When the (110) facet of Zr₃Pd₂In intermetallic (#123) (8.9 Å thick film) is calculated with HSE06, the work function is 3.8 eV.

We ran r²SCAN on the (11-20) facet of Ru₂CoNi₂Al₃ intermetallic (#160) (6.1 Å thick film) and found that its surface energy is 2.1 J/m².

When the (110) facet of Cu₈In intermetallic (#139) (11.0 Å thick film) is calculated with r²SCAN, the mean distance to the nearest neighbour is 2.511 Å, the distance between the film's outermost nuclei is 9.239 Å and the shortest distance between two atoms is 2.472 Å.

When substitutional I on the Se site in ordered MoSe₀.₅Te₁.₅ (#10) (1 out of 4) is calculated with HSE06 (remark: doubtful: it includes the strain energy of another functional's geometry), the substitution energy is 1.7 eV.

When Co₄PtNi₈ intermetallic (#12) is calculated with r²SCAN, the density of states within about 0.4 eV of the Fermi level is 1.010 states/eV per atom, the spin polarisation near the Fermi level is -72.14 % and the largest spin moment on one atom is 2.022 μB.

We ran EAM (force field) on Co₄NiCu₂ intermetallic (#12) and found that its transverse speed of sound in a polycrystal is 2.718 km/s and its elastic Debye temperature is 404.0 K.

We ran PBEsol+SOC on the (001) facet of neptunium sulfide NpS₂ (#129) (7.5 Å thick film) and found that its net magnetic moment is 1.1 μB per atom.

When the (100) Sc₄SiTe₃ surface (#139) (8.5 Å thick film) is calculated with r²SCAN, the surface energy is 0.5 J/m².

When the cobalt gold silicide Co₂AuSi₄ (#166) is calculated with vdW-DF-C09, the density of states within about 0.4 eV of the Fermi level is 0.395 states/eV per atom.

We ran HSE06 on the (10-10) Ca₃STe₂ surface (#194) (7.3 Å thick film) (remark: doubtful: the cells may differ in a second way, such as a distortion that only some of them made, so their differences needn't come from the stated change) and found that its surface energy is 0.8 J/m².

When the (11-20) Sc₂SiSe surface (#166) (7.6 Å thick film) is calculated with LDA (remark: doubtful: it includes the strain energy of another functional's geometry), the surface energy is 1.5 J/m².

We ran r²SCAN on Ta4PdIr11 (Ama2) (far pair) and found that its density of states within about 0.4 eV of the Fermi level is 0.365 states/eV per atom.

We ran PET-OMAD-S (machine-learned potential) on RuRh₂Pt intermetallic (#119) and found that its elastic constant C44 is 204.3 GPa, its Poisson's ratio (Hill average) is 0.254, its longitudinal speed of sound in a polycrystal is 5.957 km/s, its transverse speed of sound in a polycrystal is 3.422 km/s and its elastic Debye temperature is 471.9 K.

We ran PBEsol+DMFT on Ru₅Co intermetallic (#155) and found that its largest lasting moment of a d shell in the paramagnet is 0.297 μB and its largest instantaneous moment of a d shell is 1.574 μB.

We ran PBEsol on ordered Ba₀.₅Sr₀.₅IrO₃ (#156) and found that its volume is 14 Å³ per atom.

When a sheet of Hf2ZrTiSe8 (P2/m) (1 layer) is calculated with r2SCAN+D3(BJ), the formation energy is -1.4 eV per atom.

When Al substituting for Ni in NiWO4 (P2/c) (1 in 4) is calculated with HSE06 (remark: not the ground state; doubtful: it includes the strain energy of another functional's geometry), the substitution energy is -2.3 eV.

We ran HSE06 on In₆NSb₃As₂ (#8) and found that its density of states within about 0.4 eV of the Fermi level is 0.072 states/eV per atom.

We ran r²SCAN on Co substituting for Fe in Fe3GaSi2 (P6/mmm) (11.1% Co) and found that its density of states within about 0.4 eV of the Fermi level is 0.482 states/eV per atom, its spin polarisation near the Fermi level is -42.80 %, its net spin moment of the cell is 12.51 μB and its largest spin moment on one atom is 1.863 μB.

We ran optPBE-vdW on a neutral missing Ac atom in potassium actinium lanthanum sulfide K₂AcLaS₄ (#10) (32-site supercell) and found that its net spin moment of the cell is 2.999 μB and its largest spin moment on one atom is 0.267 μB.

When CoI₂O₆ (#4) is calculated with PBEsol, the largest spin moment on one atom is 2.469 μB.

When neutral antisite Sb on the Ir sublattice (next to 6 La and 3 Sb) in lanthanum iridium antimonide LaIrSb (#157) (27-site supercell) is calculated with PBEsol, the density of states within about 0.4 eV of the Fermi level is 0.578 states/eV per atom.

We ran PBEsol on CoCuAgAl₂ intermetallic (#63) and found that its net magnetic moment is 0.3 μB per atom.

We ran TM on the (100) facet of ruthenium nickel silicide Ru₄NiSi₅ (#12) (17.6 Å thick film) and found that its work function is 4.9 eV.